Simulation summary

1. wurtzite gallium(III) nitride, selenium at the nitrogen position (Se_N), charge +1, atom: Ga with 3 N at 1.91 Å and 1 Se at 2.32 Å, 2.3 Å from the defect: r2SCAN meta-GGA Bader charge of Ga (ground state) 1.51 e, change in the Bader charge of Ga (from the perfect crystal) -0.10 e
2. gaseous Hf(vinyl)(OMe)3, name: trimethoxo(vinyl)hafnium: ωB97M-V//ωB97X-D3(BJ) (remark: not checked against measurements) vertical ionization energy 9.31 eV, adiabatic ionization energy 8.21 eV
3. substitutional F at the O site in a-InGaZnO with In:Ga:Zn = 2:3:1, in place of an O atom that was bonded to Ga at 1.95 and 2.12 Å and In at 2.13 and 2.30 Å, Fermi level at the bottom of the conduction band, with 1/2 F2 and 1/2 O2 as references: HISS (remark: a learned potential made the glass; not checked against measurements; one site in one model) formation energy (charge +1) -0.27 eV, formation energy (charge -1) 0.40 eV
4. clean molybdenum (110) surface, pentanenitrile adsorbed, surface cell area 1.12 nm², p = 10 Pa: transition-state theory on optB88-vdW//r2SCAN+rVV10 (remark: not checked against measurements) log10 of the equilibrium fractional coverage by the intact molecule, ignoring reactions (250 °C) 0.0
5. the reaction CH2C(O)CH2O* → CH2C(O)CHO* + H* on Cu(111): harmonic transition-state theory on RPBE//rev-vdW-DF2 log10 of the forward rate constant in s⁻¹ (200 °C) 4.9, log10 of the forward rate constant in s⁻¹ (300 °C) 6.4, log10 of the forward rate constant in s⁻¹ (400 °C) 7.5, log10 of the backward rate constant in s⁻¹ (300 °C, per site at unit coverages) 4.9
6. amorphous HfO2/amorphous In3GaZn2O8 heterostructure, Zn atom (bonded to 4 O at 1.94 to 2.04 Å; 2.3 Å into the amorphous In3GaZn2O8 from the interface) in a stack: PBEsol ΔSCF on HSE06 geometries (remark: atoms' shifts narrowly missed their lab check; one small model of the interface) core-level Zn 2p binding-energy shift (relative to the mean line inside the amorphous In3GaZn2O8) 0.16 eV, initial-state part of the Zn 2p shift (relative to the mean line inside the amorphous In3GaZn2O8) 0.25 eV, final-state (screening) part of the Zn 2p shift (relative to the mean line inside the amorphous In3GaZn2O8) -0.09 eV
7. OH-terminated anatase TiO2(001) (4.7 terminal OH nm⁻²), N atom (in C8H25HfN4; bonded to 2 C and Hf, and to Ti of the surface) of reacted Hf(NMe2)4 (turned into C8H25HfN4 (with H from the slab, on O and Ti)), surface coverage 0.78 nm⁻²: r2SCAN+rVV10 (remark: the real surface's full reconstruction is left out; other products may be lower) bond length N-C 1.47 Å, bond length N-Hf 2.36 Å, bond length N-Ti (to the surface) 2.17 Å, height above the adsorbate-free surface's top heavy atom 0.7 Å
8. product complex of the gas-phase ligand exchange Nb((CH3)3CN)(N(CH3)2)3 + Al(CH3)3 → Nb((CH3)3CN)(N(CH3)2)2(CH3) + Al(N(CH3)2)(CH3)2, spin-zero state: r2SCAN-D4//ωB97X-D3(BJ) (remark: not checked against measurements) enthalpy at 298 K relative to the separated reactants -148.0 kJ/mol